Formula; Space group; Functional; Remark; Frequency of the lowest Γ-point optical mode (negative values denote imaginary frequencies) [cm⁻¹]
ScMnGe; Pnma; PBEsol; not the ground state; 98.58
ReNiZn₄Cd₂; P4/mmm; MACE-MPA-0 (machine-learned potential); -; 71.15
Ti₅Al₃; Cmmm; PBEsol; -; 96.91
YSc₂GaC; P4/mmm; MACE-MPA-0 (machine-learned potential); -; 113.8